First-principles data

Task: estimate the LAK on r2SCAN geometries result for an H atom (neighbours Ga at 1.61 Å (which has 3 O), In at 2.06 Å (5 O); nearest O at 2.55 and 2.69 Å) at an O vacancy holding one H (charge +1; as H on metal; the missing O was bonded to 1 In and 2 Ga; nearest metals Ga at 1.8 Å, Ga at 2.2 Å, In at 2.3 Å, In at 3.2 Å and Ga at 3.2 Å) in amorphous In-Ga oxide (In:Ga = 3:1) (remark: such values missed their lab check, which had only other elements; a learned potential made the glass).
Answer: quadrupolar coupling C_Q(²H) 0.068 MHz and EFG tensor asymmetry 0.34

Q: What does RPBE give for CF on Ir(111) with one fcc-hollow O per four surface Ir atoms in a (2×2) arrangement (coverage 0.98 per nm², reacted: split into CO (with O from the surface, on Ir) and F (on Ir), 1 C-F bond opened) (remark: not checked against measurements; other products may be lower)?
A: The adsorption energy of the reacted state relative to the gas-phase molecule (negative if exothermic) is -5.77 eV.

Q: What does r2SCAN+rVV10 give for an unsupported (010) nanosheet comprising 8 cationic layers of orthorhombic Pca21-ZrO2 (polar axis along c, clean surfaces) (remark: not checked against measurements)?
A: The diagonal component of the surface stress tensor along the 5.08 Å cell edge (tension positive) is -2.14 N/m, the surface stress τ transverse to the 5.08 Å unit-cell edge (τ > 0 tensile) is 1.10 N/m and the absolute shear surface stress along the 5.08 Å lattice vector is 0.01 N/m.

Q: What does optB88-vdW on rev-vdW-DF2 geometries give for an ordered monolayer of the thiol C11H24S (R-SH → RS* + H*, R = undecyl, H* on a surface anion) on clean alpha-Al2O3 (0001) (molecules packed at 2.56 per nm², 1 to a cell) (remark: this kind of calculation missed its lab check; such changes were mostly too negative)?
A: The work function change upon coating (vacuum level shift, no band bending) is 0.22 eV.

Task: estimate the r2SCAN+rVV10 result for the etch step *MoO + *F → MoOF(g) (the Mo is an adatom, and takes F from the terrace) on Mo(110) with 3.6×10¹⁴ F/cm² on its terrace (cell area 1.12 nm²) (remark: not checked against measurements; the open-shell product is less sure).
Answer: ΔE_rxn including desorption of the products 5.22 eV, desorption energy of the volatile product 5.43 eV and desorption energy of the gas-phase product from its most stable adsorbed configuration found 5.77 eV

Task: estimate the LC-ωPBE-D3(BJ)/SMD//B3LYP-D4 with no outer waters and a literature proton hydration energy result for the aqueous equilibrium [Sr(H2PO4)(H2O)7]⁺ ⇌ [Sr(HPO4)(H2O)7] + H⁺ (ligand, in any protonation state: phosphate) (remark: the same calculation in ωB97M-V/SMD missed its lab check; the method's mean absolute error on like measurements is 4.1 log units).
Answer: pK_a at 25 °C 8.6

Q: What does HSE06 (relaxed in HSE06) give for fluorine interstitial (F_i) in amorphous In-Zn oxide with In:Zn = 1:3 (site average, EF at the conduction-band edge, referenced to ½F2) (remark: a learned potential made the glass; not checked against measurements)?
A: The defect formation energy, q = -1 is -2.75 eV.

Q: What does transition-state theory with Eckart tunneling on ωB97M-V//ωB97X-D3(BJ) give for the vapor-phase abstraction reaction of SiH2Cl2 with hydrogen atoms producing SiH2Cl and HCl (remark: part of the path wasn't followed, so the barrier may be higher)?
A: The log10(k∞/cm³ molecule⁻¹ s⁻¹) at 100 °C is -18.5, the log10(k∞/cm³ molecule⁻¹ s⁻¹) at 200 °C is -16.8, the log10(k∞/cm³ molecule⁻¹ s⁻¹) at 300 °C is -15.6 and the log10(k∞/cm³ molecule⁻¹ s⁻¹) at 400 °C is -14.8.

Q: What does PBEsol ΔSCF on r2SCAN+rVV10 geometries give for an O atom (in Cl2OV; bonded to V; accepting an H bond from O) of the adsorbed product of the step O-H* + VOCl3 → O-VOCl2* + HCl on low-cristobalite SiO2 (101) facet terminated by single silanols at 4.9/nm² (areal coverage of 0.61 per square nanometer) (remark: not checked against measurements; the product may have lower forms)?
A: The O 1s core-electron binding energy shift (ΔCEBE) relative to O bound to V in an isolated VOCl3 molecule is -0.80 eV.

Q: What does scalar-relativistic r2SCAN give for a neutral Fe atom interacting with a neutral Xe atom in vacuum (spin-polarized (unrestricted), lowest state found)?
A: The spin-squared expectation value ⟨S²⟩ at 1.3 Å is 2.01, the spin-squared expectation value ⟨S²⟩ at 1.4 Å is 2.01, the spin-squared expectation value ⟨S²⟩ at 1.5 Å is 2.01, the spin-squared expectation value ⟨S²⟩ at 1.6 Å is 2.01, the spin-squared expectation value ⟨S²⟩ at 1.8 Å is 2.03 and the spin-squared expectation value ⟨S²⟩ at 2 Å is 6.02.

Q: What does one-shot HSE06 on r2SCAN+rVV10 orbitals and geometries give for a free-standing TiO2(110) thin film (rutile, P42/mnm, 4 cation layers) (adsorbate-free) (remark: not checked against measurements)?
A: The surface energy (mean of both faces) is 0.46 J m-2.

Q: What does B2GP-PLYP-D3(BJ)//ωB97X-D3(BJ) give for the gas-phase dissociative electron attachment e⁻ + YMe2(OH) → YMe2 + OH⁻ (remark: not checked against measurements)?
A: The Eth (thermochemical, 0 K) is 3.67 eV.

Task: estimate the ωB97X-D3(BJ) result for gaseous Zr(MeCp)2 (name: bis(methylcyclopentadienyl)zirconium).
Answer: charge on the Zr atom from Hirshfeld population analysis (HPA) 0.27 e, Hirshfeld charge on each methylcyclopentadienyl ligand -0.14 e, Hirshfeld atomic spin population of zirconium 1.50 and Hirshfeld spin population on each methylcyclopentadienyl ligand 0.25

Q: What does HSE06-D3(BJ)//r2SCAN+rVV10 give for bis(acetylacetonato)dioxomolybdenum adsorbed on a full inhibitor layer of acetic acid (bound by AcOH + NH2* → C2H3O2* + NH3; 4.3 per nm²), less one molecule per cell, on a-Si3N4 with 4.3 NH2/nm² and 4.3 NH/nm² (supercell area of 1.16 nm²) (remark: not checked against measurements; crowded by its periodic images; one patch of a glass that a learned potential made; the slab has a lower form)?
A: The molecular ΔE_ads (negative for binding) is -1.14 eV.

Q: What does DFT (PBEsol) give for wurtzite GaN with 33.3% Ca and 16.7% Ta on the cation sublattice (fully relaxed, single Ga24Ca16Ta8N48 SQS, single domain) (remark: not checked against measurements)?
A: The 31 component of the piezoelectric stress tensor e is -0.31 C/m², the 15 component of the piezoelectric stress tensor e is -0.29 C/m² and the piezoelectric modulus e31,f of a laterally clamped film is -1.14 C/m².

Task: estimate the LAK on r2SCAN geometries result for an O atom (bonded to 1 In, 1 Ga and 1 Zn; 3.28 Å from the defect) at an O vacancy holding two H (charge +2; as one H on metal and a hydroxyl; the missing O was bonded to 2 Ga and 1 Zn; nearest metals Ga at 1.9 Å, Ga at 2.0 Å, Zn at 2.9 Å, Ga at 3.3 Å and Ga at 3.3 Å) in a-InGaZnO (In:Ga:Zn = 1:3:2) (remark: such values missed their lab check; a learned potential made the glass).
Answer: C_Q (e²qQ/h) of ¹⁷O 4.61 MHz

Task: estimate the r2SCAN+rVV10//rev-vdW-DF2 result for C2H2* → 2 CH* on Ru(10-15) (remark: the same calculation in rev-vdW-DF2 missed its lab check).
Answer: activation energy (Ea) relative to the adsorbed reactant state 1.11 eV and transition-state energy relative to the gas-phase reactant -2.54 eV

Task: estimate the DFT-LDA result for Y-doped wurtzite Al0.67Sc0.33N with Y on 8.33% of cation sites ((0001) film, 0% biaxial strain, Al28Sc16Y4N48 SQS cell, homogeneous polarization switching via the h-BN-like structure) (remark: not checked against measurements).
Answer: barrier height for polarization switching 173.5 meV per formula unit and end-point energy difference of the switching path (final minus initial) at fixed dopant arrangement 4.4 meV per formula unit

Q: What does RPBE + transition-state theory with r2SCAN vibrations give for NiAl [Pm-3m] (0.2 at.% excess Ni) (remark: the same calculation in r2SCAN missed its lab check on diffusion in compounds; a lower path may exist)?
A: The diffusion activation energy Q of Ni for net transport, not tracer diffusion, at 300 °C is 2.62 eV, the log10 of the mass-transport (non-tracer) diffusion coefficient of Ni in cm²/s at 100 °C is -38.5, the log10 of the mass-transport (non-tracer) diffusion coefficient of Ni in cm²/s at 300 °C is -26.6 and the log10 of the mass-transport (non-tracer) diffusion coefficient of Ni in cm²/s at 400 °C is -23.0.

Q: What does LAK on r2SCAN geometries give for an O atom (bonded to 2 In and 2 Ga; 2.85 Å from the defect) at an O vacancy holding one H (charge +1; as H on metal; the missing O was bonded to 2 In and 1 Zn; nearest metals In at 2.1 Å, In at 2.1 Å, Zn at 2.7 Å, Zn at 3.6 Å and Zn at 3.6 Å) in amorphous InGaZnO4 of low density (5.53 g/cm³) (remark: such values missed their lab check; a learned potential made the glass; the sign means little, as η is near 1)?
A: The C_Q (e²qQ/h) of ¹⁷O is 2.43 MHz.

Task: estimate the ωB97M-V//ωB97X-D3(BJ) result for the gas-phase dissociative electron attachment e⁻ + InMe(OiPr) → InMe⁻ + OiPr (remark: not checked against measurements).
Answer: Eth (thermochemical, 0 K) 1.79 eV

Task: estimate the r2SCAN meta-GGA result for substitutional Ta on Mo sites at the (112)[1-10] symmetric tilt grain boundary of C11b-MoSi2 (solute concentration at the boundary of 1 atom/0.82 nm²) (remark: not checked against measurements).
Answer: effect of solute on work of separation, per solute atom, Rice-Wang (positive = cohesion-enhancing, negative = embrittling), ground-state solute site on either fracture surface 0.51 eV, change in ideal work of separation per area, solute in its most stable free-surface site on either side 0.10 J m-2 and ΔE_seg,surf vs substitutional site in bulk MoSi2, most stable site on either fracture surface, negative if bound -0.23 eV

Task: estimate the r2SCAN+rVV10 result for Al-doped rutile TiO2 with 2 Al replacing Ti and 1 O vacancy per 8 formula units (lowest-energy ordering sampled, (101) thin film, 50% of the misfit with SnO2 accommodated elastically, P1 structure, undistorted rutile axes) (remark: not checked against measurements; the cell is polar, so this may be a frozen ferroelectric's response; undoped rutile TiO2 comes out much too soft; includes local shifts around the defects).
Answer: polarization estimated from nominal ionic charges 16.3 μC/cm²

Task: estimate the HSE06 hybrid DFT result for a single N-for-O substitution in an amorphous oxide with cation composition In:Ga:Zn = 2:3:1 (O site, originally CN = 3 with r(O–Ga) = 1.85, 2.02 Å and r(O–In) = 2.09 Å) (remark: a learned potential made the glass; not checked against measurements, and a related check on crystals missed; the RPA puts such levels lower in energy; one site in one model; includes a lasting rearrangement of the glass).
Answer: transition level ε(-/+) measured down from the CBM 0.58 eV